{"formula": "C10H6S2", "sg": "P-1", "xc": "HSE06+D3", "remark": "doubtful", "hole conductivity effective mass (directional harmonic mean) [m₀]": 3.211}